amorphous InGaZnO4 (cooled at 3 K/ps), O atom (bonded to 3 Ga; to 2 Ga and 1 Zn without the defect; 1.52 Å from the defect) at an O vacancy holding one H (charge +1; as H on metal; the missing O was bonded to 3 Ga; nearest metals Ga at 1.6 Å, Ga at 2.1 Å, Ga at 2.7 Å, Ga at 2.8 Å and In at 3.3 Å) by LAK on r²SCAN geometries (remark: such values missed their lab check; a learned potential made the glass; includes a lasting rearrangement of the glass) -> ¹⁷O quadrupole coupling constant (C_Q) 4.97 MHz